B2GP-PLYP-D3(BJ)//ωB97X-D3(BJ) gives dissociative attachment of a free electron to an isolated HCl molecule producing Cl and H⁻ (remark: not checked against measurements) a thermodynamic threshold energy at 0 K of 3.75 eV. ωB97M-V//ωB97X-D3(BJ) gives the gas-phase dissociative ionization e⁻ + NbI3 → NbI2⁺ + I + 2 e⁻ (remark: not checked against measurements; includes a large, rough spin-orbit shift) a thermodynamic threshold energy at 0 K of 10.56 eV. PBE0-D3(BJ)//ωB97X-D3(BJ) predicts that the dissociation of an isolated VOBr molecule into VBr and O⁻ upon capture of a free electron (remark: not checked against measurements) has a thermodynamic threshold energy at 0 K of 4.83 eV. PBE0-D3(BJ)//ωB97X-D3(BJ) predicts that the gas-phase DEA pathway from SiCl(NH<sub>2</sub>) to the fragment anion NH<sub>2</sub>⁻ and its neutral counterpart SiCl (remark: not checked against measurements) has a thermodynamic threshold energy at 0 K of 3.84 eV. B2GP-PLYP-D3(BJ)//ωB97X-D3(BJ) predicts that the gas-phase ion-pair formation e⁻ + SnEt3 → SnEt2⁻ + C2H5⁺ + e⁻ (remark: not checked against measurements) has a thermodynamic threshold energy at 0 K of 8.76 eV. PBE0-D3(BJ)//ωB97X-D3(BJ) gives the gas-phase dissociative electron attachment e⁻ + SiF(NHMe) → Si(NHMe)⁻ + F (remark: not checked against measurements; a ground state's spin is unsure) a thermodynamic threshold energy at 0 K of 5.96 eV. CCSD(T)//ωB97X-D3(BJ) gives the gas-phase DEA pathway from GeH<sub>2</sub>(NH<sub>2</sub>) to the fragment anion NH<sub>2</sub>⁻ and its neutral counterpart GeH<sub>2</sub> (remark: not checked against measurements) a thermodynamic threshold energy at 0 K of 1.80 eV. B2GP-PLYP-D3(BJ)//ωB97X-D3(BJ) gives the gas-phase dissociative ionization e⁻ + BMe3(NCMe) → BMe2(NCMe)⁺ + CH3 + 2 e⁻ (NCMe: acetonitrile) (remark: not checked against measurements) a thermodynamic threshold energy at 0 K of 8.28 eV. B2GP-PLYP-D3(BJ)//ωB97X-D3(BJ) predicts that the dissociation of an isolated Se(SiH<sub>3</sub>)Cl molecule into Se(SiH<sub>3</sub>) and Cl⁻ upon capture of a free electron (remark: not checked against measurements) has a thermodynamic threshold energy at 0 K of -1.04 eV. r2SCAN-D4//ωB97X-D3(BJ) predicts that the gas-phase dissociative electron attachment e⁻ + CuCl(SMe2) → Cu(SMe2)⁻ (as loosely held pieces) + Cl (remark: not checked against measurements; a ground state's spin is unsure) has a thermodynamic threshold energy at 0 K of 4.30 eV. B2GP-PLYP-D3(BJ)//ωB97X-D3(BJ) gives the gas-phase dissociative ionization e⁻ + AlMe2(OMe) → AlMe(OMe)⁺ + CH3 + 2 e⁻ (remark: not checked against measurements) a thermodynamic threshold energy at 0 K of 9.76 eV. ωB97M-V//ωB97X-D3(BJ) gives the gas-phase dissociative electron attachment e⁻ + ZrCl(NMe2)2 → Zr(NMe2)2⁻ + Cl (remark: not checked against measurements) a thermodynamic threshold energy at 0 K of 5.10 eV.